Task: estimate the DFT (r2SCAN) result for Ca2PtZn3 (P63/mmc).
Answer: Im ε_inter at ħω = 0.5 eV 80, Im ε_inter at ħω = 0.75 eV 64, Im ε_inter at ħω = 1 eV 26, Im ε_inter at ħω = 1.25 eV 17, Im ε_inter at ħω = 1.5 eV 16 and Im ε_inter at ħω = 2 eV 16

Q: What does DFT (r2SCAN) give for BaSrPuN3 (C2/c)?
A: The average partial charge on barium by Bader partitioning is 1.40 e, the average partial charge on strontium by Bader partitioning is 1.44 e, the average partial charge on plutonium by Bader partitioning is 1.97 e and the average partial charge on nitrogen by Bader partitioning is -1.60 e.

Task: estimate the DFT (r2SCAN) result for Na2EuIO6 (P21/c).
Answer: Na-site Vzz -0.71 ×10²¹ V/m², ηQ(Na) 0.20, magnitude of e²qQ/h at the Na site 1.78 MHz, frequency of the uppermost Na NQR line 0.896 MHz, I-site Vzz 1.06 ×10²¹ V/m² and ηQ(I) 0.53

Task: estimate the r2SCAN + spin-orbit coupling result for Ag2HgGeSe3S (Cm).
Answer: VB spin splitting 5 meV, spin-splitting coefficient αVB 0.61 eV Å, conduction band spin-splitting energy 6 meV and CB spin-splitting coefficient α 0.53 eV Å

Q: What does DFT (r2SCAN) give for Ba3CaPt8 (R3m)?
A: The volume is 21 Å³ per atom.

Q: What does r2SCAN+rVV10 give for Cs4HfS4 (I-42m)?
A: The E_above_hull is 48 meV/atom, the energy of cohesion is 4.07 eV/atom, the density is 4.09 g/cm³ and the ΔHf (incl. SOC) is -1.610 eV/atom.

Q: What does DFT (r2SCAN) give for La3Pt4Ga2 (C2/m)?
A: The average partial charge on lanthanum by Bader partitioning is 1.54 e, the average partial charge on platinum by Bader partitioning is -1.28 e and the average partial charge on gallium by Bader partitioning is 0.25 e.

Q: What does DFT (r2SCAN) give for RhPtZn (Cm)?
A: The nearest-neighbour bond length d(Pt–Zn) is 2.57 Å and the nearest-neighbour bond length d(Rh–Zn) is 2.60 Å.

Q: What does r2SCAN shifted to the HSE06 gap give for SrNiIO6 (C2)?
A: The n at 589 nm along the indicatrix axis 10° from the crystallographic c axis is 1.89, the n(589 nm) at 12° from the a axis is 2.18 and the nb(589 nm) is 2.23.

Q: What does DFT (r2SCAN) give for Zr4O (R-3)?
A: The Im ε_inter at ħω = 0.5 eV is 59, the Im ε_inter at ħω = 0.75 eV is 43, the Im ε_inter at ħω = 1 eV is 38, the Im ε_inter at ħω = 1.25 eV is 35, the Im ε_inter at ħω = 1.5 eV is 31 and the Im ε_inter at ħω = 2 eV is 24.

Task: estimate the DFT (r2SCAN) result for Zr3Cu5Al6 (Pmmn).
Answer: volume 16 Å³ per atom

Task: estimate the DFT (r2SCAN) result for Ti2Nb3Mo2 (C2/m).
Answer: real part of the dielectric function at 633 nm -4.4 and imaginary part of the relative permittivity at 633 nm 25